Simulation summary

With r²SCAN, we obtain for Mn6Co5Ga (space group Cmmm) a ΔEf of -0.19 eV per atom.